Simulation summary

r2SCAN meta-GGA predicts that rhombohedral Zn<sub>7</sub>Nb<sub>6</sub> [R-3m] has a bandwidth of hyperbolic dispersion of 0.00 eV and an avg. Im ε<sub>inter</sub> for λ from 800 to 2500 nm of 48.